Computed values

* (0001) surface of α-quartz SiO₂ with 9.7 geminal silanols per nm², after 9.7 OH/nm² have been substituted by Cl, one impact of a neutral 50 eV Ar atom, 0° incidence, line of flight 1.93 Å from Cl located 0.7 Å above the top and 0.54 Å from O located 1.4 Å under the top, surface temperature 0 K: r2SCAN molecular dynamics (remark: the slab is thin for this impact; one trajectory, not a mean) kinetic energy of the remaining atoms at the end of the simulation (616 fs) 3.04 eV, ΔE_pot(t_end = 616 fs) 13.14 eV, heat carried away to the surrounding material via damping during the entire 616 fs simulation 34.08 eV
* ferroelectric orthorhombic hafnium oxide, defect pair of a native O interstitial and a Zr atom occupying a Hf lattice site, charge +1, spin 1/2, about C1 symmetry, nucleus: O with 2 Hf at 2.06 to 2.10 Å and 1 Zr at 2.18 Å, 3.4 Å from the atom with the most spin: r2SCAN on HSE06 geometries (remark: this charge is never the stable one; the electron may be partly the host's own; in a test radical the isotropic part was over 25% off the all-electron value) isotropic ¹⁷O hyperfine constant A_iso -5.85 MHz, ¹⁷O dipolar hyperfine coupling T (A∥ = a_iso + 2T) -5.04 MHz